We ran PBEsol on a neutral gallium-on-gold antisite defect in tetragonal BaAu2Ga2 (I4/mmm, no. 139) (supercell of 25 atoms) and found that its density of states within about 0.4 eV of the Fermi level is 0.498 states/eV per atom.